According to rev-vdW-DF2, adsorbed cyclo-C(CH3)CH2CH2CH2CH2 on the (0001) surface of ruthenium has a shortest C-Ru distance (adsorbate C, surface Ru) of 2.19 Å and a r_max(C–C), adsorbate-internal bonds of 1.54 Å.